DFT results

We ran r²SCAN on MgZrGe (P4/nmm) and found that its formation energy from the elements is -0.55 eV atom⁻¹. We ran r2SCAN+U on CrIrF6 (R-3) and found that its volume per atom is 11.8 Å3/atom. When Mn3Fe3SiAs2 (P-62m) is calculated with r²SCAN, the site magnetic moment (max.) is 3.28 μB, the saturation magnetisation μ_0M_s is 1.44 T, the Fermi-level spin polarization magnitude is 30 % and the E(lowest non-FM order) − E(FM) is 95 meV per magnetic atom. We ran GGA-PBE on KSi2O3N (Ama2) and found that its formation energy from the elements is -2.18 eV atom⁻¹. When NaVMoO6 (Cm) is calculated with r²SCAN, the magnetic moment per atom is 0.00 μB/atom. We ran r2SCAN+U on LiVSi2O6 (C2/c) and found that its spin polarisation of the current along its most favourable direction is 0.0 %, its maximum altermagnetic spin splitting is 0.00 eV and its average altermagnetic (AM) splitting of opposite-spin bands is 0.000 eV. When tetragonal lithium metaborate is calculated with r2SCAN, static, by perturbation theory, the zero-frequency second-order non-linear optical coefficient d of the powder is 0.54 pm/V and the static SHG d_max (parallel polarizations) is 0.74 pm/V. We ran r²SCAN on Rb2KGdCl6 (Fm-3m) and found that its calculated minimum direct band gap is 4.55 eV.